DFT results

Formula & Space group & Case & Theory & Result \\
\hline
Zr3Cu4Si2 & P-62m & (11-21) surface & RPBE & adsorption energy of OH by RPBE -1.78 eV; adsorption energy of Cl by RPBE -2.24 eV; adsorption energy of Cl less that of OH by RPBE -0.46 eV \\
Ca2SbH & P4/nmm, tetragonal & - & r2SCAN+rVV10 & energy of formation -1.1 eV/atom \\
Ti3Sn2 & P4/mbm, tetragonal & no spin & r²SCAN & volume 19 Å³/atom \\
ScNbGe & I4/mmm & - & r²SCAN & net moment 0.0 μB/atom \\
Sc2NiSi & P21/m, monoclinic & - & r²SCAN & shear modulus 56 GPa; Young's modulus 142 GPa \\
In6SnBr8 & R-3, rhombohedral & - & r2SCAN+rVV10 & energy of formation -0.7 eV/atom \\
ThRh3As2 & C2/m & - & r²SCAN & net moment 0.0 μB/atom \\
La4AuTe3 & Cmmm, orthorhombic & - & r2SCAN+rVV10 & shear modulus 26 GPa; Young's modulus 67 GPa \\